First-principles data

We ran transition-state theory on optB88-vdW//r²SCAN+rVV10 on the reaction Mo(PhEt)2 → Mo(PhEt)* + PhEt* (Mo(PhEt)2 = bis(ethylbenzene)molybdenum) on bare Pt(111) (1.07 nm² cell, gas at 10 Pa) (remark: r2SCAN+rVV10 missed its lab check on sticking probabilities; a structure isn't fully relaxed; from a constrained structure, not a true saddle; its electronic state is in doubt; with estimated vibrations) and found that its log10 of the reactive uptake coefficient at 250 °C is 0.0.
We ran rev-vdW-DF2//r²SCAN+rVV10 on the reaction O-TiCl3* + H2O → O-TiCl2(OH)* + HCl (co-reactant's ligand exchange; following O-H* + TiCl4 → O-TiCl3* + HCl; the grafted Ti is bonded to one O and one OH of the surface) on hydroxylated anatase TiO2(001) surface with a terminal OH density of 4.7 nm⁻² (1.28 nm² surface cell) (remark: not checked against measurements; other bonds change too) and found that its overall reaction energy, from separated reactants to separated products is -0.15 eV.
When a C atom (in C5H5; bonded to H and 2 C; one of 4 alike) of reacted ZrCp(NMe2)3 (split into C6H18N3Zr (on Al and O) and C5H5 (on Al)) on clean α-Al2O3(0001) (surface coverage 0.73 nm⁻²) is calculated with r²SCAN on r²SCAN+rVV10 geometries (remark: other products may be lower), the ground-state q_Bader(C) is -0.12 e, the C Bader charge (core-hole state, incl. hole charge) is -1.23 e, the Bader electrons gained by the adsorbate upon core-hole creation (overestimates the charge transfer) is 0.13 and the initial-state ΔBE(C 1s) range across like atoms (max − min) is 0.23 eV.
We ran HSE on a Si vacancy near the interface of SiO2 on 4H-SiC(11-20) (6.8 Å inside the 4H-SiC as measured from interface 2, site with 4 bonds to C) (remark: one site in one model; the defect moves or rebonds away from this site) and found that its net spin magnetic moment in charge state +1 is 1 μ_B, its nearest C–C spacing across the vacancy for q = +1 is 1.56 Å and its Hirshfeld spin on the main spin-bearing atom, C, q = +1 is 0.47 μ_B.